Si, complex formed by an oxygen interstitial and a substitutional tellurium atom, charge +1, spin 1/2, about Cs symmetry, nucleus: Si with 4 Si at 2.35 to 2.36 Å, 5.75 Å from the atom with the most spin, mean of 2 alike, the higher in isotropic coupling's size of 2 such by DD-PBE0 on HSE06 geometries (remark: probably depends on the cell's size; the isotropic part lacks core polarization) → isotropic ²⁹Si hyperfine coupling a -21.9 MHz, axial ²⁹Si hyperfine coupling b (A∥ = a + 2b) -0.37 MHz
interstitial S in the subsurface of Co/Si-terminated CoSi₂(110), areal sulfur concentration 1.2 nm⁻², lowest-energy configuration with the atom in the first 2.15 Å below the surface by rev-vdW-DF2 (remark: this method missed its lab check on pure metals; metastable, as a structure with a displaced host atom lies over 1 eV lower) → absorption energy (S taken from gaseous H2S minus H2, negative if exothermic) 2.82 eV, energy relative to S on the surface 4.17 eV
H₃O⁺-assisted hydrolysis of Si(OSiH₃)₂(CH₃)–OSiH₃ (a cluster mimicking low-k organosilica) at the Si–O bond in water, 3 additional explicit waters, etchant concentration 1 mol/L, associative mechanism, alternative to the lowest-energy path located by DLPNO-CCSD(T)/CBS//B3LYP-D4 plus ωB97M-V/SMD solvation (remark: this method missed its lab check; probably too high, as the hydronium must stay beside the bond) → Gibbs energy barrier at 25 °C (largest rise from the reactants or any minimum reached first) 108.3 kJ/mol
monoclinic HfO2 (P21/c), Si on Hf's site next to interstitial N, charge +2, spin 1/2, about C1 symmetry, nucleus: O with 1 N at 1.30 Å and 2 Hf at 2.18 to 2.41 Å, 1.3 Å from the atom with the most spin by PBEsol on HSE06 geometries → isotropic ¹⁷O hyperfine coupling a -9.12 MHz, axial ¹⁷O hyperfine coupling b (A∥ = a + 2b) -35.8 MHz, quadrupole coupling eQVzz/h of ¹⁷O -11.7 MHz, net spin on the atom (in its Voronoi cell) 0.211 electrons
monoclinic Ga₂O₃, complex formed by carbon at the oxygen position and beryllium at the gallium position, charge 0, spin 1/2, on the Ga site with 4 O at a mean 1.84 Å and the O site with 3 Ga at a mean 1.87 Å, about C1 symmetry, nucleus: O with 1 Be at 1.67 Å and 3 Ga at 2.00 to 2.09 Å, 2.8 Å from the atom with the most spin by r²SCAN on HSE06 geometries (remark: this charge is never the stable one) → quadrupole coupling eQVzz/h of ¹⁷O -0.66 MHz, net spin on the atom (in its Voronoi cell) 0.027 electrons
O on the N site at the (101̄1) twin boundary in WC-type TaN, solute at the most compressed N site of the GB, 1 atom per 0.90 nm² by r²SCAN (remark: not checked against measurements) → segregation energy from a substitutional site in bulk TaN (negative if bound) -0.13 eV
Zn substituting for Al at the Σ3 (111)[1-10] symmetric tilt grain boundary in CsCl-type RuAl, 6.49 solute atoms per nm² by r²SCAN → shortest Zn-Ru distance 2.63 Å, shortest Zn-Al distance 3.12 Å, Bader charge of the Zn solute 0.36 e, expansion normal to the boundary, relative to the clean one 0.00 Å
pristine Mo(110), band of the bend of CH bonded to two C and Co (the 5th highest in wavenumber of 6 such; 2 modes per cell) at the reacting site after the step CoCp(CO)2 → Co(C5H5)(CO)* + CO*, supercell cross-section 1.1 nm² by rev-vdW-DF2 (remark: such values missed their lab check in r2SCAN+rVV10; the product may have lower forms) → harmonic wavenumber (intensity-weighted mean) 887 cm-1
added Ni atom in a-Nb₂O₅, total charge 0, sample mean over the set of cells by r²SCAN+rVV10 on r²SCAN geometries (remark: not checked against measurements; a learned potential made the glass; charge or spin leaves the guest in some cells; an electronic state is unsure) → barrier to migrate 10 Å from its lowest site 1.12 eV
H loss from cyclo[CH₂CH₂CHCHCH₂CHCHCH]* to the surface, giving cyclo[CH₂CHCHCH₂CHCHCHCH]* + H*, on Rh(100) by RPBE//rev-vdW-DF2 (remark: not checked against measurements) → reaction energy (each species adsorbed separately) -0.40 eV
bimolecular gas-phase abstraction step F + SiH(CH₃)₃ → SiH(CH₂)(CH₃)₂ + HF by ωB97X-D3(BJ) → F-H distance (new bond in the second product) 0.93 Å, F-H Mayer bond order (new bond in the second product) 0.97, Hirshfeld charge on the F in the second product -0.22 e
MoSi2 (I4/mmm), Cl migration by the interstitial mechanism, on the way Cl takes a site of Si and pushes that atom out, in the fastest direction, within the (001) plane, under 1 bar of Cl2, as if the solution stayed dilute and no compound formed by r²SCAN+rVV10 + harmonic transition-state theory on rescaled r²SCAN geometries and vibrations (remark: not checked against measurements; one saddle of the network is mostly a move of host atoms, with an assumed prefactor) → log10 of the permeability in atoms/(m s) (100 °C) -109.6, log10 of the permeability in atoms/(m s) (400 °C) -52.7, log10 of the permeability in atoms/(m s) (800 °C) -26.3
a-In-Ga-O (cation ratio In:Ga = 2:1), O atom (bonded to 3 In and 1 Ga; 3.58 Å from the defect) at an O vacancy (charge +2; the missing O was bonded to 2 In and 2 Ga; nearest metals In at 1.8 Å, Ga at 2.1 Å, In at 2.2 Å, Ga at 2.6 Å and Ga at 3.4 Å) by HSE06 on r²SCAN geometries (remark: such values missed their lab check; a learned potential made the glass; includes a lasting rearrangement of the glass) → quadrupole coupling C_Q of ¹⁷O -1.80 MHz
MFM capacitor at 0 V (ferroelectric: tetragonal P4mm PbZr₀.₅Ti₀.₅O₃ (001), both electrodes: V (001)), 16 cation planes thick, ending in (Zr,Ti)O2 below and PbO above, ordered alloy, bcc V strained to fit the film, single domain, polarized away from the top interface, planes counted from the interface that the polarization points away from by r²SCAN+rVV10 (remark: not checked against measurements; the electrode is strained by up to 5.3%; an interface reacted) → mean cation Bader charge in cation plane 1 0.34 e, mean cation Bader charge in cation plane 2 2.40 e, mean cation Bader charge in cation plane 3 1.40 e, mean cation Bader charge in cation plane 4 2.46 e, mean cation Bader charge in cation plane 5 1.40 e, mean cation Bader charge in cation plane 6 2.46 e
4H-SiC (P63mc), interstitial As by DD-RSH-CAM (remark: a lower state may be missing; the guest may have taken a host atom's site; this method missed its lab check on levels) → zero phonon line (electron capture at charge +2) 2.10 eV, relaxation energy (electron capture at charge +2) 0.43 eV, mean phonon energy (electron capture at charge +2) 118 meV, lower bound on the Huang Rhys factor (electron capture at charge +2) 3.6, classical barrier to nonradiative capture (electron capture at charge +2) 1.63 eV, emission peak if radiative (electron capture at charge +2) 1.67 eV
alpha-Al₂O₃ (R3̄c, No. 167), complex formed by an oxygen interstitial and chlorine at the oxygen position, charge 0, spin 1/2, about C1 symmetry, nucleus: O with 3 Al at 1.84 to 1.95 Å and 1 O at 1.86 Å, part of the defect and with the most spin by HSE06 (remark: this charge is never the stable one) → net p spin on the atom (in its PAW sphere) 0.426 electrons
added La atom in a-Pd₈₀Si₂₀, atom relaxed after insertion at the largest voids, unweighted mean over sites by r²SCAN (remark: this method missed its lab check; a learned potential made the glass; other atoms move most in some hops; single hops understate the barrier to diffusion) → barrier of the easiest single hop 0.98 eV
gaseous GaClBr2, name: dibromochlorogallium by binary-encounter-Bethe (BEB) theory on G0W0 levels//ωB97X-D3(BJ) (remark: not checked against measurements) → electron energy at the peak of the ionization cross section 66 eV
the gas-phase dissociative electron attachment e⁻ + Sc(allyl)3 → Sc(allyl)2 + allyl⁻ by r²SCAN-D4//ωB97X-D3(BJ) (remark: not checked against measurements) → thermochemical threshold energy at 0 K 2.46 eV
a-InGaZnO₄ with OH coverage of 6.9 nm⁻², surface O atom (bonded to Ga, and to Si of the adsorbate; 0.3 Å below the adsorbate-free surface's top heavy atom; one of 2 alike) beside the adsorbed product of the step O-H* + O-SiH(NMe2)2* → (O)2SiH(NMe2)* + HNMe2 (earlier: SiH(NMe2)3 binds at O-H and loses NMe2 as HNMe2), θ = 0.86 nm⁻² by HSE06 ΔSCF on r²SCAN+rVV10 geometries (remark: its lab check passed, but had no case like this; one small patch, and a learned potential made the glass; the surface is metastable, as it has a lower form; the product may have lower forms) → core-level O 1s binding energy (from the vacuum level of the adsorbate-free surface, calibrated to one measured line) 535.56 eV, core-level O 1s binding-energy shift (relative to the substrate's own line) 1.03 eV
IrH(CO)₄ on O-precovered Ir(111) (7.8 O/nm²), cell cross-section 1.03 nm^2 by r²SCAN+rVV10//rev-vdW-DF2 (remark: the same calculation in rev-vdW-DF2 missed its lab check on clean surfaces; the layer rearranges into a higher form than its reference, and a lower one may exist; an adsorbed state may be short-lived) → adsorption energy (negative if bound) -1.69 eV
ordered In₀.₅Al₀.₅P (P4̄m2, No. 115), tellurium at the phosphorus position by DD-RSH-CAM (remark: a further charge may be stable; this method missed its lab check) → highest stable charge 1 e, lowest stable charge 0.00 e
a shorted capacitor of polar (Pca21) HfO2 (111) between Ru(0001) electrodes, 6 cation planes thick, hcp Ru strained to fit the film, abrupt single-domain model, polarization counted from cubic fluorite, with 1/2 O added and 1/2 H added for each outermost cation at its top interface, polarized toward the top interface by RPBE on r²SCAN+rVV10 geometries (remark: not checked against measurements) → out-of-plane electric field in the film (negative if it opposes the polarization) 1.4 MV/cm
hydroxyl-terminated hexagonal La₂O₃(0001) with a surface OH density of 10.0 nm⁻², surface O atom (bonded to H and 2 La, and to Hf of the adsorbate; donating an H bond to O; 0.1 Å above the adsorbate-free surface's top heavy atom) beside the adsorbed product of the step O-H* + Hf(NEtMe)4 → O-Hf(NEtMe)3* + HNEtMe, θ = 0.83 nm⁻² by r²SCAN+rVV10 (remark: one of several forms of this termination; the surface is metastable, as it has a lower form; the product may have lower forms) → bond length O-H 0.97 Å, shortest bond length O-La 2.54 Å, longest bond length O-La 2.70 Å, bond length O-Hf (to the adsorbate) 2.19 Å, hydrogen-bond length from H to its acceptor (donated to O) 2.19 Å
2H-WS2 (P63/mmc), N on S's site next to Ta on W's site, 2H polytype, at the measured lattice, charge -1, Cs symmetry, local vibrational mode: the highest of 4 by PBEsol → harmonic wavenumber 606 cm-1
L10 TiAl(101) / 2.9 O atoms per nm² / L10 TiAl(101) junction, from bottom to top, no twist between close-packed directions, aligned leads by RPBE (remark: the same calculation in r2SCAN missed its lab check; an idealized interface) → work of separation (at the weakest cut) 2.46 J/m²
amorphous 2:1:1 indium-gallium-zinc oxide, O atom (bonded to 3 In and 1 Ga; 2.59 Å from the defect) at an O vacancy holding one H (charge -1; as H on metal; the missing O was bonded to 1 In, 2 Ga and 1 Zn; nearest metals Ga at 1.6 Å, Ga at 1.6 Å, Zn at 2.1 Å, In at 2.1 Å and In at 3.7 Å) by r²SCAN (remark: such values missed their lab check; a learned potential made the glass; it may ionize in a larger cell; metals trap two of the electrons, and in HSE06 such forms are almost never as stable as charge +1) → quadrupole coupling C_Q of ¹⁷O -2.90 MHz, field-gradient asymmetry η 0.50
amorphous 5:1:6 indium-gallium-zinc oxide, Zn atom (bonded to 5 O; 3.16 Å from the defect) at an O vacancy holding one H (charge -1; as H on metal; the missing O was bonded to 2 In and 1 Ga; nearest metals Ga at 1.6 Å, In at 1.7 Å, In at 2.4 Å, Zn at 3.3 Å and Zn at 3.7 Å) by r²SCAN (remark: not checked against measurements; a learned potential made the glass; it may ionize in a larger cell; metals trap two of the electrons, and in HSE06 such forms are almost never as stable as charge +1; without the cell's charged background, about 0.2 eV higher per unit of positive charge; with the core hole its sign may differ) → initial-state Zn 1s binding-energy shift (relative to its element's mean in the defect-free film) 0.23 eV, initial-state Zn 1s binding-energy shift (relative to the same atom without the defect) 0.07 eV
anatase TiO2 (I41/amd) with Si on 3.12% of the Ti sites (9.1×10²⁰ cm⁻³), periodic array of neutral dopants, at the undoped r2SCAN lattice, no spin-orbit coupling by TASK on r²SCAN geometries (remark: not checked against measurements) → calculated band gap of the undoped host 2.990 eV
Ge(100)(2×1) with two H atoms per dimer (one on each Ge), etch step (*Ge)GeF3 + HF(g) + NH3(g) → *GeH + GeF4(g) + NH3(g) (HF breaking the last Ge-Ge back bond, with NH3 as the proton's relay; once the site has reacted with 2 HF), supercell cross-section 1.28 nm² by RPBE//r²SCAN+rVV10 (remark: not checked against measurements; may include the relief of strain in an etched pit) → reaction energy (from the separated reactants to the separated products) -0.04 eV, reaction energy (from the separated reactants to the adsorbed products, before desorption) 0.28 eV, desorption energy of both gaseous products -0.32 eV
reaction Cu(P(CH3)3)(Cp)* → Cu(Cp)* + P(CH3)3* on Al-terminated θ-CuAl2(001) precovered with 21.9 Cu per nm², cell cross-section 1.83 nm^2 by harmonic transition-state theory on optB88-vdW//rev-vdW-DF2 (remark: the same calculation in rev-vdW-DF2 missed its lab check on clean surfaces' barriers; the layer has a lower arrangement that the search missed; the layer is metastable; may be too fast, as any rise to the separated fragments isn't counted) → log10 of the reaction probability per collision from the gas (300 °C) 0.0
reaction Ni(CH2CHCH2)(Cp)* → Ni(CH2CHCH)(Cp)* + H* on Ni-terminated δ-Ni2Si(100) (axes b < a < c) precovered with 22.9 Ni per nm², cell cross-section 1.05 nm^2 by rev-vdW-DF2 (remark: this method missed its lab check on clean surfaces' barriers; the barrier may be too high, as the path starts above the reactants' lowest state; the program warned about an electronic state; it binds differently on the clean surface) → energy of the transition state less that on the clean surface, both relative to the gas -0.76 eV